Computed values

We ran band alignment (HSE06, as a correction to r2SCAN+rVV10) on Sr4BiO7(001) surface in P2_1 (remark: about 0.9 eV less on a face of like energy) and found that its barrier for electrons from silicon by HSE06 at the most stable face is 1.90 eV. When a (0001)-oriented surface of K2Bi(BO3)(CO3) in R-3m (against: Si) is calculated with band alignment (HSE06, as a correction to r2SCAN+rVV10), the barrier for electrons from silicon by HSE06 at the most stable face is 4.09 eV, the barrier for holes from silicon by HSE06 at the most stable face is -0.70 eV and the limiting barrier from silicon by HSE06 is -0.70 eV.